Calculated properties

A neutral Si antisite on the Ir site (Si_Ir) in TiIrSi [Pnma] (24-atom cell, μi = μi(pure element)) was studied in PET-OMat-S (machine-learned potential), where its formation energy equals 1.9 eV.

Within PET-MAD-S 1.6 (machine-learned potential), a neutral Ga-site vacancy (V_Ga) in ordered Ga0.5Al0.5Sb [Cm] (in-plane strain: -1% biaxial, plane: (11-20), cell size: 32 atoms, μi = μi(pure element)) is found to have a formation energy of 2.5 eV.

A neutral Li interstitial in GeSi9 [Cm] (30-atom cell, Si-rich) was studied in PET-MAD-S 1.6 (machine-learned potential), where its formation energy equals -0.1 eV.

Within DFT-LDA, a neutral Al antisite on the S site (Al_S) in ordered AlSe0.5S0.5 [P-6m2] (32-atom cell, μi = μi(pure element)) (remark: doubtful: it includes the strain energy of another functional's geometry) is found to have a formation energy of 4.6 eV.

Within GGA-PBE, a neutral Si-site vacancy (V_Si) (site 3 of 3) in Si5P6O25 [R-3] (36-atom cell, μi = μi(pure element)) is found to have a formation energy of 14.6 eV.

A neutral Zr-site vacancy (V_Zr) in a sheet of zirconium disulfide (Zr-rich case, periodic cell with 36 atoms) was studied in GGA-PBEsol, where its formation energy equals 7.1 eV.

A neutral Ge-site vacancy (V_Ge) in ordered TiSi0.5Ge0.5 [Pmmm] (32-atom cell, μi = μi(pure element)) was studied in GGA-PBE, where its formation energy equals 2.0 eV.

A neutral Ge-site vacancy (V_Ge) in germanium carbide [P-6m2] (Ge-rich case, periodic cell with 36 atoms) was studied in DFT-LDA (remark: doubtful: it includes the strain energy of another functional's geometry), where its formation energy equals 3.2 eV.

Within r²SCAN+D3(BJ), a neutral Te-site vacancy (V_Te) in WMoS2Te2 [P-6m2] (24-atom cell, μi = μi(pure element)) (remark: doubtful: it includes the strain energy of another functional's geometry) is found to have a formation energy of 1.8 eV.

Within GGA-PBEsol, a neutral Si antisite on the Pb site (Si_Pb) (next to 1 Si) in a sheet of Pb3SiC2 (24-atom cell, μi = μi(pure element)) is found to have a formation energy of 0.9 eV.

Within PET-OMAD-S (machine-learned potential), a neutral As-on-Ga antisite (next to 3 As and 1 P) in Ga4PAs2Sb [P3m1] (32-atom cell, from the pure elements) is found to have a formation energy of 1.7 eV.

Within PET-OMat-S (machine-learned potential), a neutral Sc-site vacancy (V_Sc) in ScZrCu2 [P4/mmm] (32-atom cell, μi = μi(pure element)) is found to have a formation energy of 2.2 eV.

A neutral Fe vacancy in Pt3Fe [P4/mmm] (32-atom cell, Pt-rich) was studied in GGA-PBE, where its formation energy equals 0.5 eV.

A neutral Se-site vacancy (V_Se) in ordered ZnSe0.5S0.5 [P-4m2] (32-atom cell, μi = μi(pure element)) was studied in GGA-PBE, where its formation energy equals 3.3 eV.

Within rVV10, a neutral Te self-interstitial (Te_i) in ordered MoS0.75Te1.25 [Cm] (24-atom cell, μi = μi(pure element)) is found to have a formation energy of 2.9 eV.

Within GGA-PBEsol, a neutral N vacancy in willemite-II Si3N4 [I-43d] (28-atom cell, Si-rich) (remark: doubtful: it includes the strain energy of another functional's geometry) is found to have a formation energy of 3.4 eV.